{"compound": "O2Zr", "space_group": "No. 29", "system": "substitutional platinum on the zirconium site", "method": "DFT (r2SCAN)", "remark": "the spin is unsure", "Pt local moment for q = +2 (PAW sphere) [μB]": 0.61, "Pt local moment for q = +1 (PAW sphere) [μB]": 0.34, "Pt local moment for q = -1 (PAW sphere) [μB]": 0.62}